Calculated properties

With PBE+D3(BJ), we obtain for the neutral molybdenum vacancy (V(Mo)) (next to 6 Se) in ordered MoS0.5Se1.5 (P3m1) (24-atom cell, from the pure elements) a formation energy of 5.2 eV.

Calculations on a neutral O interstitial in YInN2 (R-3m) (28-atom cell, from the pure elements) with PBE (remark: doubtful: it includes the strain energy of another functional's geometry) yield a formation energy of 0.6 eV.

Calculations on neutral antisite arsenic on the phosphorus sublattice (As(P)) in CuPt-ordered GaP0.5As0.5 (28-atom cell, from the pure elements) with PBE yield a formation energy of 0.1 eV.

Calculations on the neutral tantalum vacancy (V(Ta)) in TiTaAgAl3 intermetallic (Amm2) (36-atom cell, from the pure elements) with SevenNet-l3i5 (machine-learned potential) yield a formation energy of 0.3 eV.

Calculations on a neutral oxygen interstitial (O(i)) in TaMoSe3Te (P3m1) (24-atom cell, from the pure elements) with r²SCAN+rVV10 (remark: doubtful: it includes the strain energy of another functional's geometry) yield a formation energy of -1.7 eV.

Calculations on the neutral gallium vacancy (V(Ga)) in InGaBP3 (P3m1) (24-atom cell, from the pure elements) with PBEsol (remark: doubtful) yield a formation energy of 2.7 eV.

With r²SCAN, we obtain for neutral antisite tungsten on the molybdenum sublattice (W(Mo)) (site 1 of 2) in ordered W0.25Mo0.75S2 (P-6m2) (48-atom cell, from the pure elements) (remark: doubtful: it includes the strain energy of another functional's geometry) a formation energy of 0.2 eV.

Calculations on a neutral hydrogen interstitial (H(i)) in NiAs-type nickel monotelluride (32-atom cell, Ni-rich) with r²SCAN (remark: doubtful: it includes the strain energy of another functional's geometry) yield a formation energy of 1.2 eV.

With LDA, we obtain for a neutral Si vacancy (next to 1 Ge and 3 Si) in GeSi3 (R3m) (28-atom cell, Ge-rich) (remark: doubtful: it includes the strain energy of another functional's geometry) a formation energy of 3.7 eV.

With PBE, we obtain for the neutral sodium vacancy (V(Na)) (site 1 of 3) in sodium rhenium oxide (Na5ReO6) (C2/m) (36-atom cell, from the pure elements) a formation energy of 3.8 eV.

With PBEsol, we obtain for neutral antisite platinum on the nickel sublattice (Pt(Ni)) (site 2 of 2) in PtNiCuAl3 intermetallic (I4/mmm) (24-atom cell, from the pure elements) a formation energy of -0.6 eV.

With PET-MAD-S 1.6 (machine-learned potential), we obtain for the neutral indium vacancy (V(In)) (site 2 of 4) in indium gallium aluminum phosphide (In4GaAlP6) (P1) (36-atom cell, from the pure elements) a formation energy of 4.5 eV.